{"compound": "PtCu3Al4", "space_group": "Im-3m, No. 229", "method": "EAM (force field)", "volume [Å³/atom]": 13.6}